Computed values

With ωB97M-V/SMD//B3LYP-D4, we obtain for Ge–Si bond oxidation by peracetic acid in water (Ge(OH)2F–SiH3 cluster model of SiGe) (reactants plus 3 explicit H2O, etchant conc. 1 M, multistep oxidative route) (remark: this method missed its lab check; the change with temperature is unreliable; ωB97M-V's barriers for Ge and SiGe are far above those from measured etch rates) a ΔG‡(80 °C, largest rise from reactants or any earlier minimum) of 79.0 kJ mol⁻¹ and a log10 of the per-bond transition state theory rate in s⁻¹ at 80 °C in 1 M etchant of 1.2.
With r2SCAN+rVV10//rev-vdW-DF2, we obtain for the reaction chd* → cyclo[CH2CHCHCHCHCH]* + H* on Ir(111) precovered with 1.9 (EtCp) per nm² (1.61 nm² cell, chd: 1,3-cyclohexadiene) (remark: the same calculation in rev-vdW-DF2 missed its lab check on clean surfaces' barriers; any barrier to entering the layer is left out) an apparent activation energy relative to the gas-phase reactant of -2.03 eV.